Calculated properties

crystal  space group  system  method  result  experimental value
K2NiF4-type Sr₂CrO₄  -  -  r2SCAN meta-GGA  largest atomic magnetic moment 1.59 Bohr magnetons; magnetization 0.00 T; abs(P(E_F)) 0.00 %; magnetic energy difference ΔE = E_other − E_FM (lowest-energy other order) -15 meV per magnetic atom  -
tetragonal lithium aluminium oxide  I4̄2d, No. 122  (112) face  r2SCAN meta-GGA  E_surf 1.9 J/m²  -
orthorhombic ordered In₀.₅GaAl₀.₅O₃  Pmma, No. 51  -  r2SCAN meta-GGA  average volume per atom 10 Å³ per atom  -
tetragonal Y₈MnFe₄Sc₂GaO₂₄  I4₁, No. 80  -  r2SCAN meta-GGA  average volume per atom 13 Å³ per atom  -
orthorhombic Fe₂Ga₂Te₅  Pmn2₁, No. 31  -  r²SCAN+rVV10  average volume per atom 28 Å³ per atom  -
monoclinic LuSbO₄  P2/c, No. 13  -  DD-r²SCANH with spin-orbit coupling  calculated energy gap 5.5 eV  -
monoclinic CoInF₇  P2₁, No. 4  -  r²SCAN+U+rVV10  E_f -2.2 eV/atom  -
Ti2GeO6  Ibam  -  r2SCAN meta-GGA  net magnetization 0.0 μB/atom  -
C14 Laves phase NbFe2  P63/mmc  (10-10) surface  r2SCAN meta-GGA  E_vac − E_F 4.2 eV  -
tetragonal BeMnO₂  I4̄2d, No. 122  -  r²SCAN+U  K_0 164 GPa  -
ScCo2Sn  I4/mmm  -  r2SCAN meta-GGA  ρ_calc 7.77 g/cm³; E_compound − E_competing phases 20 meV atom⁻¹; E_coh 4.53 eV/atom; N(E_F) 0.27 per eV per atom  -
monoclinic Zr₂CuSi  P2₁/c, No. 14  -  r2SCAN meta-GGA  E_f -0.6 eV/atom  -
hexagonal NaCdAs  P6̄2m, No. 189  -  the relaxation of a second structure type (r²SCAN)  change in DFT band gap on going to the half-Heusler structure 0.00 eV; volumetric change ΔV/V on adopting the C1_b (half-Heusler) structure 5.5 %  -
monoclinic BeAl₂GeN₄  Pc, No. 7  -  G0W0 with spin-orbit coupling  calculated energy gap 6.0 eV  -
orthorhombic ZrTi₂WN₆  Pmm2, No. 25  -  r2SCAN meta-GGA  average volume per atom 10 Å³ per atom  -
orthorhombic chromium thiobromide  Pmmn, No. 59  -  r²SCAN+rVV10 fit to orders, Monte Carlo  Curie temperature from energy mapping 172 K  CrSBr (Pmmn): Curie temperature 146.5 K (monolayer, temperature-dependent SHG)